1. tetragonal TiZr2HfO8 [P-42m], +0.5% biaxial strain in the (100) plane: GW (G0W0 from r2SCAN) calculated minimum vertical band gap 5.365 eV
2. orthorhombic ZrLi2Rb2Te4 [C222]: DFT-LDA mean atomic volume 32.7 Å³ per atom